Computed values

r²SCAN predicts that tetragonal La2Au3InGe4 [P-4m2] has a N_5d(EF) of La in states/(eV·La atom) of 0.30, a N_4f(EF) of La in states/(eV·La atom) of 0.14, a N_5d(EF) of Au in states/(eV·Au atom) of 0.099, a N_5s(EF) of In in states/(eV·In atom) of 0.079, a N_5p(EF) of In in states/(eV·In atom) of 0.093 and a N_4s(EF) of Ge in states/(eV·Ge atom) of 0.050.
r²SCAN predicts that orthorhombic HoAlGe [Cmcm] has a N_5d(EF) of Ho in states/(eV·Ho atom) of 0.35, a N_3p(EF) of Al in states/(eV·Al atom) of 0.087, a N_4s(EF) of Ge in states/(eV·Ge atom) of 0.017 and a N_4p(EF) of Ge in states/(eV·Ge atom) of 0.22.
r²SCAN+U gives orthorhombic AgCuCo2F8 [Cmmm] a N_4d(EF) of Ag in states/(eV·Ag atom) of 1.04, a N_3d(EF) of Cu in states/(eV·Cu atom) of 1.44, a N_3d(EF) of Co in states/(eV·Co atom) of 0.080 and a N_2p(EF) of F in states/(eV·F atom) of 0.15.
r²SCAN gives tetragonal CuAgZnGa [P4mm] a N_3d(EF) of Cu in states/(eV·Cu atom) of 0.080, a N_4d(EF) of Ag in states/(eV·Ag atom) of 0.042, a N_3d(EF) of Zn in states/(eV·Zn atom) of 0.005, a N_4s(EF) of Ga in states/(eV·Ga atom) of 0.12 and a N_4p(EF) of Ga in states/(eV·Ga atom) of 0.26.
r²SCAN predicts that tetragonal Nb2MoCr [P4/mmm] has a N_4d(EF) of Nb in states/(eV·Nb atom) of 0.51, a N_4d(EF) of Mo in states/(eV·Mo atom) of 0.62 and a N_3d(EF) of Cr in states/(eV·Cr atom) of 0.99.
r²SCAN gives tetragonal MgCu4As2 [P4_2/mnm] a N_3d(EF) of Cu in states/(eV·Cu atom) of 0.080, a N_4s(EF) of As in states/(eV·As atom) of 0.025 and a N_4p(EF) of As in states/(eV·As atom) of 0.24.
r²SCAN predicts that tetragonal WNi9Sn2 [P4/mmm] has a N_5d(EF) of W in states/(eV·W atom) of 2.05, a N_3d(EF) of Ni in states/(eV·Ni atom) of 0.80, a N_5s(EF) of Sn in states/(eV·Sn atom) of 0.015 and a N_5p(EF) of Sn in states/(eV·Sn atom) of 0.50.
r²SCAN+rVV10 predicts that hexagonal SrNiSb [P6_3/mmc] has a N_4d(EF) of Sr in states/(eV·Sr atom) of 0.27, a N_3d(EF) of Ni in states/(eV·Ni atom) of 1.17, a N_5s(EF) of Sb in states/(eV·Sb atom) of 0.017 and a N_5p(EF) of Sb in states/(eV·Sb atom) of 0.56.
r²SCAN gives B2 NdHg a N_5d(EF) of Nd in states/(eV·Nd atom) of 1.65 and a N_5d(EF) of Hg in states/(eV·Hg atom) of 0.039.
r²SCAN gives tetragonal VFeIr6 [P4/mmm] a N_3d(EF) of V in states/(eV·V atom) of 0.84, a N_3d(EF) of Fe in states/(eV·Fe atom) of 0.67 and a N_5d(EF) of Ir in states/(eV·Ir atom) of 0.77.
r²SCAN predicts that orthorhombic Hf3IrC [Cmcm] has a N_5d(EF) of Hf in states/(eV·Hf atom) of 0.89, a N_5d(EF) of Ir in states/(eV·Ir atom) of 0.43 and a N_2p(EF) of C in states/(eV·C atom) of 0.13.
r²SCAN predicts that BaAu12Al6 [R-3m] has a N_5d(EF) of Ba in states/(eV·Ba atom) of 0.45, a N_5d(EF) of Au in states/(eV·Au atom) of 0.078 and a N_3p(EF) of Al in states/(eV·Al atom) of 0.34.